CsCdAsS3 [P21/c, monoclinic]
functional: r2SCAN+rVV10
stiffness coefficient c44: 8.9 GPa
stiffness coefficient c55: 14.5 GPa
stiffness coefficient c66: 5.7 GPa
stiffness coefficient c15: -6.4 GPa
stiffness coefficient c25: -1.7 GPa
stiffness coefficient c35: -4.7 GPa

BaMgO2 [P3121]
functional: r2SCAN
B/G: 2.03
vl: 5.50 km s⁻¹
vt: 3.00 km s⁻¹
average sound velocity: 3.35 km s⁻¹
Debye characteristic temperature: 388 K
minimum lattice thermal conductivity: 0.97 W/mK

YTi2Rh3 [P4/mmm]
functional: r2SCAN
heat of formation: -0.82 eV atom⁻¹

NbWSeS3 [Pm, monoclinic]
functional: r2SCAN+rVV10
ε2^inter(0.5 eV): 29
ε2^inter(0.75 eV): 9.5
ε2^inter(1 eV): 2.1
ε2^inter(1.25 eV): 0.70
ε2^inter(1.5 eV): 0.45
ε2^inter(2 eV): 1.0

C16H22CdN4O8 [P-1, triclinic]
functional: r2SCAN+rVV10
me*: 1.50 m_0

Co4AlGe3 [R3]
functional: r2SCAN
plasma frequency ωp: 2.69 eV
rms Fermi velocity ⟨v_F²⟩^(1/2): 4.02 ×10⁵ m/s
electrical resistivity times electron MFP: 31.0 ×10⁻¹⁶ Ω m²
smallest principal plasma frequency: 2.60 eV
plasma frequency along the direction where it is highest: 2.87 eV
resistivity scaling figure of merit ρλ for the best axis: 25.8 ×10⁻¹⁶ Ω m²

Sc2MnIr3Si4 [P-4m2, tetragonal]
functional: r2SCAN
Ir–Si nearest-neighbor distance: 2.35 Å
Mn–Si nearest-neighbor distance: 2.43 Å
Sc–Si nearest-neighbor distance: 2.94 Å

Rb4LaNp3O12 [Im-3m, cubic]
functional: r2SCAN shifted to the HSE06 gap
photon energy at which the direct absorption coefficient reaches 10 μm⁻¹: 3.24 eV
direct contribution to the absorption coefficient at 589 nm: 0.00 per μm
maximum theoretical PV efficiency for a 0.5-micrometer-thick absorber (direct absorption only): 4.1 %